detailed balance with unit sticking on rev-vdW-DF2 gives CH$_3$CHO on the mixed aluminum/ruthenium-terminated RuAl (110) surface (remark: this method missed its lab check on binding energies) a log10 of the desorption rate constant in s⁻¹ (200 °C) of 1.5, a log10 of the desorption rate constant in s⁻¹ (300 °C) of 4.3 and a log10 of the desorption rate constant in s⁻¹ (400 °C) of 6.3.

B3LYP-D4/C-PCM gives the second transition state in the aqueous cleavage of the In-N bond of InCl2(H2O)-NHIn(OH)2(H2O) (a cluster model of InN) by HF with H3O⁺ (3 further explicit waters, etchant at 1 mol/L, its parts already together, a path on which the metal first binds the new group; at this point: In-N breaks and H transfer) a In-N distance (bond to the leaving group) of 2.967 Å and a magnitude of the imaginary frequency of 143 cm-1.

r2SCAN+rVV10 predicts that a surface O atom (bonded to Si, and to Sb of the adsorbate; 0.3 Å below the adsorbate-free surface's top heavy atom) beside the adsorbed product of the step O-Sb(OEt)2* + H → O-Sb(OEt)* + EtOH (earlier: Sb(OEt)3 binds at O-H and loses OEt as EtOH) on α-cristobalite SiO$_2$(101) with 4.9 Q³ silanols/nm² (coverage 0.61 per nm²) (remark: the product may have lower forms) has a bond length O-Si of 1.61 Å and a bond length O-Sb (to the adsorbate) of 1.98 Å.

ωB97M-V//ωB97X-D3(BJ) gives the EI channel yielding rearranged [N(Si(CH3)3)2]⁺ and neutral SiF$_3$ from gas-phase SiF$_3$(N(Si(CH3)3)2), with 2 electrons outgoing (hmds: bis(trimethylsilyl)amido) (remark: not checked against measurements) a thermochemical threshold energy at 0 K of 11.01 eV.

r2SCAN gives a lanthanum-on-hafnium substitution (La$_\text{Hf}$) in hafnium(IV) silicate [I4$_1$/amd] (net spin 1 μB at charge 0 and 0 μB at charge -1) (remark: less sure for a partly filled level; from an extrapolated curve; such values missed their lab check) a relaxation energy (charge 0, from the geometry of charge -1) of 0.35 eV and a Huang Rhys factor (charge 0, from the geometry of charge -1) of 4.5.

HSE06 on r2SCAN geometries gives a Zn atom (bonded to 4 O at 1.90 to 2.00 Å) in a-GaZnO (Ga:Zn = 1:5) (defect-free, quenched sample 3) (remark: such values missed their lab check; a learned potential made the glass) a quadrupole coupling C_Q of ⁶⁷Zn of -19.4 MHz.

r2SCAN gives an aluminum-on-germanium substitution neighboring the hydrogen interstitial (Al$_\text{Ge}$–H$_\text{i}$) in rutile germanium(IV) oxide (charge 0, C1 symmetry, local vibrational mode: the 4th highest of 4, in a phonon gap) (remark: may lie within the host's longitudinal optical band) a share of the mode's kinetic energy (on the defect's Al) of 0.22, a share of the mode's kinetic energy (on an O 0.98 Å from the defect's H) of 0.11, a share of the mode's kinetic energy (on a nearby Ge) of 0.07, a share of the mode's kinetic energy (on an O 1.83 Å from the defect's Al) of 0.06, a share of the mode's kinetic energy (on an O 1.87 Å from the defect's Al) of 0.06 and a share of the mode's kinetic energy (on an O 1.93 Å from the defect's Al) of 0.03.

harmonic transition-state theory on rev-vdW-DF2 gives the reaction SiH4* → SiH3* + H* on Si-terminated tetragonal MoSi2(112) precovered with 3.6 (Cp) per nm² (1.65 nm² cell) (remark: this method missed its lab check on clean surfaces' barriers; the layer rearranges into a higher form than its reference, and a lower one may exist; the barrier may be too high, as the path starts above the reactants' lowest state; the search may have missed a lower arrangement of the layer) a log10 of the backward rate constant in s⁻¹ (300 °C, per site at unit coverages) of 1.9.